Simulation summary

Crystal, Symmetry, Functional, Reflectivity at 450 nm [%], Reflectivity at 550 nm [%], Reflectivity at 633 nm [%], Reflectivity at 650 nm [%]
Zr9Ta4Pt, #194, r2SCAN, 54, 54, 60, 60